First-principles data

compound, space group, method, result
Al4 Co1 Ru5 Ti1 W1, "Pmm2, orthorhombic", DFT (r2SCAN), mean nearest-neighbour (NN) distance of cobalt for a coordination number of 8 2.575 Å
MnFe2Co2, P-1, DFT (PBEsol), mean nearest-neighbour (NN) distance of cobalt for a coordination number of 8 2.423 Å
Co1 Ir2 Mn3 Si6, "C2/m, monoclinic", DFT (r2SCAN), mean nearest-neighbour (NN) distance of cobalt for a coordination number of 8 2.413 Å; mean nearest-neighbour (NN) distance of iridium for a coordination number of 8 2.476 Å
Co2Cu3NiAl6, Pm, DFT (r2SCAN), mean nearest-neighbour (NN) distance of cobalt for a coordination number of 8 2.463 Å; mean nearest-neighbour (NN) distance of copper for a coordination number of 8 2.537 Å
Co1 Ir2 Ni3 Pd2 Si4, "Fmm2, orthorhombic", DFT (r2SCAN), mean nearest-neighbour (NN) distance of cobalt for a coordination number of 8 2.362 Å